First-principles data

* amorphous InGaZnO$_{4}$ (a-InGaZnO$_{4}$), O atom (bonded to 1 In, 1 Ga and 1 Zn; 3.01 Å from the defect) at interstitial H (charge -1; as H on metal; nearest metals Ga at 1.7 Å, Zn at 1.7 Å, Zn at 2.8 Å, Ga at 3.1 Å and Zn at 3.2 Å): LAK on r2SCAN geometries (remark: such values missed their lab check; a learned potential made the glass; usually not the lowest form at this charge) electric quadrupole coupling constant C_Q of the O-17 nucleus 4.66 MHz